First-principles data

PET-OMAD-S+D3(BJ) (machine-learned potential) predicts that monoclinic InSe (space group No. 12) (+1.5% uniaxial deformation along [010]) has a cell volume per atom of 24 A^3/atom.
RPBE gives CsAgO (space group No. 139) (remark: doubtful: it includes the strain energy of another functional's geometry) a ΔHf of -0.7 eV/atom.
LAK gives SnSiO4 (space group No. 51) (remark: doubtful) a hole conductivity effective mass (directional harmonic mean) of 1.711 mₑ.
HSE06 hybrid DFT gives cubic RbMgF3 a calculated E_gap of 9.6 eV.